Crystal; Symmetry; System; Functional; Remark; Configurational energy relative to the ordered P-1 structure containing 80% unlike pairs [meV atom⁻¹]
PdNiCo2Fe; P-1, No. 2; P-1-type order, 60% pairs of dissimilar atoms; r²SCAN; doubtful: it includes the strain energy of another functional's geometry; 10.60